DFT results

HSE06 hybrid DFT run on hexagonal InZr2 (P6_3/mmc) finished: lowest ω_opt(Γ) (< 0 if imaginary) = 73.34 1/cm